| formula | system | method | remark | core-level Zn 2p3/2 binding-energy shift (relative to the substrate's own line) [eV] |
|---|---|---|---|---|
| wurtzite ZnO(10-10) face after fluorination to 11.9 F atoms per nm² | surface Zn atom (bonded to 2 O and F, and to F of the adsorbate; 2.7 Å below the adsorbate-free surface's top heavy atom) beside reacted WF6 (split into F5W (on O and Zn) and F (on Zn)), adsorbate coverage of 0.75 per nm² | PBEsol ΔSCF on r2SCAN+rVV10 geometries | its lab check passed, but had no case like this; the surface is metastable, as it has a lower form; other products may be lower | 0.66 |